Calculated properties

## low-density a-InGaZnO₄ (ρ = 5.24 g/cm³), O atom (bonded to 1 In and 2 Ga at 1.79 to 2.21 Å), no defects, quench #2
LAK on r2SCAN geometries results
remark: such values missed their lab check; a learned potential made the glass; the sign means little, as η is near 1
quadrupole coupling C_Q of ¹⁷O: 3.84 MHz